First-principles data

fcc Ir(110) under a thin melt-quenched IrO2 layer, layer of 43 atoms per nm², mean of 2 samples, 125 Å² surface cell; DFT-r2SCAN (remark: a learned potential made the layer); average bond distance from added iridium atoms to neighbouring substrate iridium atoms: 2.91 angstrom; mean Ir-O bond length between added atoms and substrate: 2.02 angstrom